First-principles data

formula	space group	method	shear modulus [GPa]	Young's modulus [GPa]
rhombohedral Li6AcSb3	#166	r2SCAN+rVV10	30	72
BaPdSnS4	I4/mcm	r2SCAN	15	40
triclinic SrBi6O4(PO4)4	#2	r2SCAN	39	99
Ir4Si3As2Te3	C2	r2SCAN+rVV10	98	242
tetragonal TaNbS	#129	r2SCAN	61	148
NaBiS2	Ccc2	r2SCAN	26	63
orthorhombic MnPd4In	#63	r2SCAN	52	139
orthorhombic Pd3S	#63	r2SCAN	42	114
Ti3Pd2C2	R-3m	r2SCAN	93	239
CrFe2	P-3m1	r2SCAN	99	253
BaAl2Se4	Cccm	r2SCAN+rVV10	19	49
monoclinic Ac3SbAsN	#14	r2SCAN+rVV10	29	74
CdTi4(AsO4)6	R-3	r2SCAN	43	104
tetragonal Sc2GeSe	#129	r2SCAN	42	107
monoclinic V32N3	#10	r2SCAN	57	157
cubic Fe6Al2C	#225	r2SCAN	55	149